{"compound": "C10H26Cl2N6NiO8", "space_group": "P-1, no. 2", "method": "r2SCAN+rVV10", "Ni local moment [μB]": 1.69}
{"compound": "LiYCl4", "space_group": "I4_1/a, no. 88", "method": "r2SCAN", "number of 4d electrons per yttrium atom in filled states": 1.5, "number of 3p electrons per chlorine atom in filled states": 5.5, "occupied Cl 3p band center relative to the valence band maximum [eV]": -1.52}
{"compound": "CaNb3S6", "space_group": "P6322", "method": "r2SCAN", "400–700 nm absorption cross section per volume of a sphere in water in the small-particle limit [μm²/μm³]": 6.4, "700–1350 nm absorption cross section per volume of a sphere in water in the small-particle limit [μm²/μm³]": 0.55}
{"compound": "Ni3Ge2", "space_group": "Cmcm, no. 63", "method": "r2SCAN", "Re(ε) at 633 nm": -0.53, "imaginary part of the dielectric function at 633 nm": 20}
{"compound": "AmAsO4 (americium arsenate)", "space_group": "I4_1/a, no. 88", "method": "r2SCAN", "max. atomic-sphere spin moment m_s [μB]": 5.53}
{"compound": "Ta2WSeS5", "space_group": "Cm, no. 8", "method": "r2SCAN+rVV10", "electronic density of states at the Fermi level N(E_F) [per eV per atom]": 0.52}
{"compound": "BaLa14Y", "space_group": "Amm2, no. 38", "method": "r2SCAN", "plasma frequency [eV]": 2.30, "Fermi-surface rms average of v_F [×10⁵ m/s]": 2.77, "ρλ [×10⁻¹⁶ Ω m²]": 28.4, "minimum plasma frequency [eV]": 1.91, "max. plasma freq. [eV]": 2.48, "product of resistivity and electron mean free path along the most favourable axis [×10⁻¹⁶ Ω m²]": 24.1}
{"compound": "HoCoGe2", "space_group": "Cmcm, no. 63", "method": "r2SCAN", "crystal density [g cm⁻³]": 8.88}
{"compound": "Co5Ni6Pt", "space_group": "Cmmm, no. 65", "method": "r2SCAN", "shear modulus G [GPa]": 91.3, "tensile modulus [GPa]": 241, "Poisson's ratio (μ)": 0.32, "crystal density [g cm⁻³]": 10.5, "modulus of hydrostatic compression [GPa]": 222, "universal anisotropy index A^U": 2.9}
{"compound": "LiCuNiF6", "space_group": "P42nm", "method": "r2SCAN+U", "mean net atomic charge of Li from Bader analysis [e]": 0.92, "mean net atomic charge of Cu from Bader analysis [e]": 1.76, "mean net atomic charge of Ni from Bader analysis [e]": 1.54, "mean net atomic charge of F from Bader analysis [e]": -0.70}
{"compound": "C8H14O12Sr2", "space_group": "P2_1/c, no. 14", "method": "HSE06", "theoretical band-gap energy [eV]": 6.59}
{"compound": "CeAg3Br8", "space_group": "R-3m, no. 166", "method": "r2SCAN+rVV10", "number of 4d electrons per silver atom in filled states": 9.8, "barycentre of the filled part of the Ag 4d band referenced to the Fermi energy [eV]": -2.77, "number of 5d electrons per cerium atom in filled states": 2.0, "number of 4f electrons per cerium atom in filled states": 1.0, "barycentre of the filled part of the Ce 4f band referenced to the Fermi energy [eV]": -1.46, "number of 4p electrons per bromine atom in filled states": 5.3}
{"compound": "FeNi3", "space_group": "P6_3/mmc, no. 194", "method": "r2SCAN", "elastic stiffness C11 [GPa]": 358, "elastic stiffness C12 [GPa]": 156, "elastic stiffness C13 [GPa]": 121, "elastic stiffness C33 [GPa]": 395, "elastic stiffness C44 [GPa]": 80.2}
{"compound": "CaRh2In", "space_group": "P4/mmm", "method": "r2SCAN", "formation energy per atom [eV atom⁻¹]": -0.48}
{"compound": "SrRuSn2", "space_group": "P2_1/m, no. 11", "method": "r2SCAN", "shortest Ru–Sn distance [Å]": 2.58, "shortest Sr–Sn distance [Å]": 3.45}
{"compound": "Cs2Ca3F8", "space_group": "C2/m, no. 12", "method": "r2SCAN", "formation energy per atom [eV atom⁻¹]": -3.77}